Simulation summary

r2SCAN predicts that the (411) tetragonal SrZn$_{11}$ surface (I4$_{1}$/amd) has a specific surface energy of 1.16 J/m². r2SCAN gives the (311) cubic ordered CsBa$_{0.5}$Ca$_{0.5}$H$_{3}$ surface (Fm$\bar{3}$m) a specific surface energy of 0.43 J/m². r2SCAN predicts that the (10-12) surface of KGd2H2Se2 (P63/mmc) has a specific surface energy of 0.62 J/m². r2SCAN gives a Cl3Cu3I3Tm(112) slab (C2/m) a specific surface energy of 0.16 J/m². r2SCAN gives the (100) surface of Eu3GaO (I4/mcm) a specific surface energy of 0.73 J/m². r²SCAN+rVV10 predicts that the (010) orthorhombic silicon diselenide surface (Ibam) has a specific surface energy of 0.13 J/m². PBEsol gives the (310) cubic HfW$_{7}$ surface (Im$\bar{3}$m) a specific surface energy of 3.76 J/m². r²SCAN+rVV10 predicts that a (101) slab of orthorhombic lanthanum niobate (LaNbO$_{4}$) (Pbcn) has a specific surface energy of 0.92 J/m². r2SCAN gives a (110) slab of domeykite (tricopper arsenide) a specific surface energy of 0.82 J/m². r2SCAN predicts that the (10$\bar{1}$) monoclinic Mg$_{2}$ZnO$_{3}$ surface (C2/m) has a specific surface energy of 1.00 J/m². r²SCAN+rVV10 gives a (01$\bar{1}$3) slab of trigonal lead bromide (PbBr$_{2}$) (P$\bar{3}$m1) a specific surface energy of 0.18 J/m². r2SCAN gives a (101) slab of orthorhombic strontium zirconium selenide (SrZrSe$_{3}$) (Pnma) a specific surface energy of 0.30 J/m². r2SCAN gives the (11$\bar{2}$0) rhombohedral KNa$_{11}$Rh$_{6}$F$_{36}$ surface (R3) a specific surface energy of 0.31 J/m². r2SCAN predicts that the (132) orthorhombic ZrTcN$_{3}$ surface (Cmcm) has a specific surface energy of 1.10 J/m². r2SCAN predicts that the (20$\bar{2}$5) rhombohedral Zr$_{2}$W$_{3}$Os surface (R$\bar{3}$m) has a specific surface energy of 3.10 J/m². r2SCAN gives the (331) vacancy-ordered double perovskite cesium platinum iodide surface a specific surface energy of 0.10 J/m². r2SCAN predicts that a (101) slab of tetragonal tungsten digermanide (WGe$_{2}$) (I4/mmm) has a specific surface energy of 1.52 J/m². r2SCAN predicts that the (110) surface of TlNbO3 (P4mm) has a specific surface energy of 0.54 J/m². r2SCAN gives the (10$\bar{1}$0) hexagonal ZnBe$_{2}$S$_{3}$ surface (P6$_{1}$) a specific surface energy of 0.57 J/m². r²SCAN+rVV10 gives the (10-13) surface of WB2S4 (P-6m2) (remark: may be polar) a specific surface energy of 1.20 J/m². r2SCAN gives the (310) tetragonal Nb$_{4}$VS$_{4}$ surface (I4/m) a specific surface energy of 0.90 J/m². r2SCAN predicts that the (010) surface of BaCu8In7O15F (Cm) has a specific surface energy of 1.15 J/m². r2SCAN gives the (311) cubic TiTc$_{2}$Si surface (Fm$\bar{3}$m) a specific surface energy of 2.50 J/m². r2SCAN predicts that the (100) triclinic Mg$_{16}$Sn$_{8}$Ge$_{8}$AsN$_{31}$ surface (P1) (remark: may be polar) has a specific surface energy of 1.65 J/m².